Within ωB97M-V//ωB97X-D3(BJ), the exchange reaction ReF6(g) + BCl3(g) → ReClF5(g) + BCl2F(g) is found to have a κ_Eckart (highest TS, 100 °C) of 1, a κ_Eckart (highest TS, 200 °C) of 1, a κ_Eckart (highest TS, 300 °C) of 1 and a κ_Eckart (highest TS, 400 °C) of 1. the vapor-phase reaction of the amidinate Rh(Me-amd)(CO)2 with GeH4 yielding RhH(Me-amd)(GeH3)(CO)2 (Me-amd: N,N'-dimethylacetamidinate) was studied in ωB97M-V//ωB97X-D3(BJ), where its κ_Eckart (highest TS, 100 °C) equals 1, its κ_Eckart (highest TS, 200 °C) equals 1, its κ_Eckart (highest TS, 300 °C) equals 1 and its κ_Eckart (highest TS, 400 °C) equals 1. Within ωB97M-V//ωB97X-D3(BJ), the gas-phase addition reaction of MoO2Br2 with HCOOH giving MoO(HCOO)(OH)Br2 is found to have a κ_Eckart (highest TS, 100 °C) of 1, a κ_Eckart (highest TS, 200 °C) of 1, a κ_Eckart (highest TS, 300 °C) of 1 and a κ_Eckart (highest TS, 400 °C) of 1. Within ωB97M-V//ωB97X-D3(BJ), the exchange reaction Si(CH3)(OCH3)3(g) + Al(CH3)3(g) → Si(CH3)2(OCH3)2(g) + Al(CH3O)(CH3)2(g) is found to have a κ_Eckart (highest TS, 100 °C) of 1, a κ_Eckart (highest TS, 200 °C) of 1, a κ_Eckart (highest TS, 300 °C) of 1 and a κ_Eckart (highest TS, 400 °C) of 1. Within ωB97M-V//ωB97X-D3(BJ), the exchange reaction SiBr4(g) + Ga(CH3)3(g) → SiBr3CH3(g) + Ga(CH3)2Br(g) is found to have a κ_Eckart (highest TS, 100 °C) of 1, a κ_Eckart (highest TS, 200 °C) of 1, a κ_Eckart (highest TS, 300 °C) of 1 and a κ_Eckart (highest TS, 400 °C) of 1. RhClF5 + HCl → RhCl2F4 + HF (gas-phase protonolysis) was studied in ωB97M-V//ωB97X-D3(BJ), where its κ_Eckart (highest TS, 100 °C) equals 1, its κ_Eckart (highest TS, 200 °C) equals 1, its κ_Eckart (highest TS, 300 °C) equals 1 and its κ_Eckart (highest TS, 400 °C) equals 1. the gas-phase protolysis Si(OCH3)4 + CH3SH → Si(OCH3)3(SCH3) + CH3OH was studied in ωB97M-V//ωB97X-D3(BJ), where its κ_Eckart (highest TS, 100 °C) equals 1.1, its κ_Eckart (highest TS, 200 °C) equals 1, its κ_Eckart (highest TS, 300 °C) equals 1 and its κ_Eckart (highest TS, 400 °C) equals 1. the gas-phase oxidative addition Pt(CH3)2(CO)2 + SiH2Cl2 → Pt(SiH2Cl)(CH3)2Cl(CO)2 was studied in ωB97M-V//ωB97X-D3(BJ), where its κ_Eckart (highest TS, 100 °C) equals 1, its κ_Eckart (highest TS, 200 °C) equals 1, its κ_Eckart (highest TS, 300 °C) equals 1 and its κ_Eckart (highest TS, 400 °C) equals 1. the gas-phase silylation Co(EtCp)2 + SiH4 → Co(EtCp)(SiH3) + EtCpH (EtCpH: 1-ethylcyclopentadiene) was studied in ωB97M-V//ωB97X-D3(BJ), where its Eckart tunneling factor at the highest transition state (100 °C, doublet path) equals 0.75, its Eckart tunneling factor at the highest transition state (200 °C, doublet path) equals 0.77, its Eckart tunneling factor at the highest transition state (300 °C, doublet path) equals 0.78 and its Eckart tunneling factor at the highest transition state (400 °C, doublet path) equals 0.80. Within ωB97M-V//ωB97X-D3(BJ), BBr(OCH3)2 + CH3OH → B(OCH3)3 + HBr (gas-phase protonolysis) is found to have a κ_Eckart (highest TS, 100 °C) of 1, a κ_Eckart (highest TS, 200 °C) of 1, a κ_Eckart (highest TS, 300 °C) of 1 and a κ_Eckart (highest TS, 400 °C) of 1. Within ωB97M-V//ωB97X-D3(BJ), the gas-phase protolysis Pt(MeCp)(CH3)F2 + HF → Pt(MeCp)F3 + CH4 is found to have a κ_Eckart (highest TS, 100 °C) of 1.9, a κ_Eckart (highest TS, 200 °C) of 1.5, a κ_Eckart (highest TS, 300 °C) of 1.3 and a κ_Eckart (highest TS, 400 °C) of 1.2. Within ωB97M-V//ωB97X-D3(BJ), the protonolysis of SiI(CH3)2(N(CH3)2) by HI in the gas phase, yielding SiI2(CH3)(N(CH3)2) and CH4 is found to have a κ_Eckart (highest TS, 100 °C) of 1, a κ_Eckart (highest TS, 200 °C) of 1, a κ_Eckart (highest TS, 300 °C) of 1 and a κ_Eckart (highest TS, 400 °C) of 1. Within ωB97M-V//ωB97X-D3(BJ), the gas-phase ligand exchange PtH(MeCp)(CH3)2 + AlH3 → PtH2(MeCp)(CH3) + AlH2(CH3) is found to have a κ_Eckart (highest TS, 100 °C) of 1.1, a κ_Eckart (highest TS, 200 °C) of 1, a κ_Eckart (highest TS, 300 °C) of 1 and a κ_Eckart (highest TS, 400 °C) of 1. Within ωB97M-V//ωB97X-D3(BJ), the reaction of MoOCl3 with SiH2Cl2 to form MoO(SiHCl2)Cl2 and HCl in the gas phase is found to have a κ_Eckart (highest TS, 100 °C) of 1.4, a κ_Eckart (highest TS, 200 °C) of 1.2, a κ_Eckart (highest TS, 300 °C) of 1.2 and a κ_Eckart (highest TS, 400 °C) of 1.1. the gas-phase protolysis of Ir(hfac)(CO)2 by N2H4 to Ir(NH2NH)(CO)2 + H(hfac) (Hhfac: hexafluoroacetylacetone (enol), hfac: hexafluoroacetylacetonate) was studied in ωB97M-V//ωB97X-D3(BJ), where its κ_Eckart (highest TS, 100 °C) equals 1, its κ_Eckart (highest TS, 200 °C) equals 1, its κ_Eckart (highest TS, 300 °C) equals 1 and its κ_Eckart (highest TS, 400 °C) equals 1. the gas-phase protolysis Sn(CH3O)2Cl2 + CH3OH → Sn(CH3O)3Cl + HCl was studied in ωB97M-V//ωB97X-D3(BJ), where its κ_Eckart (highest TS, 100 °C) equals 1, its κ_Eckart (highest TS, 200 °C) equals 1, its κ_Eckart (highest TS, 300 °C) equals 1 and its κ_Eckart (highest TS, 400 °C) equals 1.